{"compound": "the gas-phase dissociative electron attachment e⁻ + Hf(NMe2)3(O2CH) → Hf(NMe2)2(O2CH)⁻ + NMe2", "method": "ωB97M-V//ωB97X-D3(BJ)", "remark": "not checked against measurements", "thermodynamic threshold energy at 0 K [eV]": 3.84}
{"compound": "reaction Rh(C2H4)2(Cp)* → Rh(C2H4)(Cp)* + C2H4* on Rh(211) precovered with 7.9 NH per nm²", "system": "1.78 nm² cell", "method": "RPBE//rev-vdW-DF2", "remark": "the layer rearranges into a higher form than its reference, and a lower one may exist; the reactant is unbound in this method, so this means little", "barrier height from the adsorbed reactant to the transition state [eV]": 2.70}
{"compound": "O vacancy near the a-Al2O3/ZnO(11-20) interface", "system": "0.8 Å into the amorphous Al2O3 from interface 2, at a site bonded to 2 Al + 1 Zn", "method": "DFT-HSE06", "remark": "one site in one model; a metastable level; not converged with the cell's size; this method missed its lab check", "(+1/0) charge transition level above the VBM of ZnO [eV]": 2.28, "depth of the (+1/0) level below the ZnO conduction band minimum [eV]": 0.24, "thermodynamic charge-state transition energy (+1/0) measured from the valence band top of amorphous Al2O3 [eV]": 2.84, "CTL (+1/0) depth below the a-Al2O3 CBM [eV]": 2.60}
{"compound": "gas-phase dissociative ionization e⁻ + MnCp(CO)(PF3) → MnCp(CO)⁺ + PF3 + 2 e⁻", "method": "r2SCAN-D4//ωB97X-D3(BJ)", "remark": "not checked against measurements; a ground state's spin is unsure", "thermodynamic threshold energy at 0 K [eV]": 7.83}
{"compound": "La- and Nb-codoped o-ZrO2 (Pca2₁), La at 6.25% and Nb at 6.25% of the cation sublattice", "system": "(001) film at -2% biaxial strain, one quasi-random Zr28La2Nb2O64 cell, uniform polarization reversal with the polar and spacer layers swapping roles", "method": "HSE06 on r2SCAN+rVV10 geometries", "calculated band gap Eg (at the transition state) [eV]": 4.7}
{"compound": "gallium nitride", "space_group": "P63mc, No. 186", "system": "As_N at the perfect basal screw dislocation, Burgers vector 1/3⟨11-20⟩, line along ⟨11-20⟩, core structure: shuffle set, in the middle of a six-membered ring, one defect per 12.7 Å of line", "method": "DFT-r2SCAN", "remark": "not checked against measurements", "Fermi level above the bulk VBM at which the defect at the core changes between charge states +2 and 0 [eV]": 0.68, "charge transition level ε(+1/0) in the bulk, relative to the VBM [eV]": 0.07}
{"compound": "hydroxylated monoclinic-phase HfO2(001) at 7.6 bridging OH per nm²", "system": "reaction O-H* + O-SiH3* → (O)2SiH2* + H2 (later ligand exchange; following O-H* + SiH3(NiPr2) → O-SiH3* + HNiPr2; the grafted Si is bonded to one O of the surface), 1.06 nm² cell", "method": "HSE06-D3(BJ)//r2SCAN+rVV10", "remark": "may be largely strain", "calculated gap between the highest occupied and lowest unoccupied levels of the reacted thin slab (surface states included, any gaseous product removed) [eV]": 5.55, "vacuum-referenced highest occupied level of the reacted slab once any volatile product has desorbed [eV]": -7.47, "post-reaction slab LUMO (vs. vacuum, any volatile product removed) [eV]": -1.92}
{"compound": "the reaction SiH4* + I* → SiH3* + HI* on Si-terminated Mo3Si(110) precovered with 5.9 I per nm²", "system": "1.35 nm² cell", "method": "harmonic transition-state theory on RPBE//rev-vdW-DF2", "remark": "an adsorbed state may be short-lived", "log10 of the site-normalized backward rate constant in s⁻¹ at unit coverages, 300 °C": 0.0}
{"compound": "rutile TiO2", "space_group": "P42/mnm", "system": "Mo on Ti's site, charge -1, spin 3/2, about D2h symmetry, nucleus: Ti with 6 O at 1.90 to 2.01 Å, 2.95 Å from the atom with the most spin, mean of 2 alike", "method": "r2SCAN on HSE06 geometries", "remark": "not checked against measurements", "nuclear quadrupole coupling constant CQ of ⁴⁷Ti [MHz]": 21.5}
{"compound": "cubic (zinc blende) AlN with 12.5 cation% substitutional Ca and compensating N vacancies (4.17% of N sites)", "system": "stress-free, one quasi-random Al42Ca6N46 cell", "method": "r2SCAN+rVV10", "volume per cation site [Å³]": 22.27}
{"compound": "Si2N2O glass", "system": "reaction Si-O + CH3OH → Si-OCH3 + H-O of one molecule with one Si-O bond, mean over 3 typical bonds", "method": "r2SCAN+rVV10", "remark": "barely checked against measurements; a learned potential made the glass; probably about 0.2 eV too low, to judge by coupled cluster on molecules; at some sites the attacked bond doesn't fully break; at some sites a higher saddle may lie on the way", "transition state energy ETS (referenced to the free gas and pristine glass) [eV]": 3.39}
{"compound": "iridium", "space_group": "Fm-3m, No. 225", "system": "C-F pair, with C interstitial and F substituting off-center for Ir,, 108-site supercell, 1.36 Å apart, sharing 4 host neighbours, C beside 4 Ir, F beside 12 Ir", "method": "RPBE on rescaled r2SCAN geometries", "remark": "not checked against measurements; may include binding to the vacancy beside F; the interaction reaches far, so further shells and periodic images may matter", "binding energy Eb (positive values indicate an attractive interaction) [eV]": 1.226}